Computed values

- AlCuIrZr [F4̄3m]: DFT-LDA volume 15 Å³/atom